Computed values

wurtzite Zn₀.₆₇Mg₀.₃₃O:Zr with 4.17% cation-site substitution and 4.17% of cation sites vacant for charge compensation, fully relaxed, single Zn₂₈Mg₁₆Zr₂O₄₈ SQS, single domain; r2SCAN+rVV10 (remark: not checked against measurements); second-order elastic constant C11: 185 GPa; second-order elastic constant C12: 115 GPa; second-order elastic constant C13: 99 GPa; second-order elastic constant C33: 117 GPa; second-order elastic constant C44: 45 GPa
wurtzite Al₀.₇₅Sc₀.₂₅N:Si with 6.25% cation-site substitution and 2.08% of cation sites vacant for charge compensation, film orientation (0001), +1% biaxial strain, single quasi-random Al₃₂Sc₁₂Si₃N₄₈ supercell, mono-domain; PBEsol (remark: not checked against measurements); second-order elastic constant C11: 294 GPa; second-order elastic constant C12: 132 GPa; second-order elastic constant C13: 115 GPa; second-order elastic constant C33: 192 GPa; second-order elastic constant C44: 100 GPa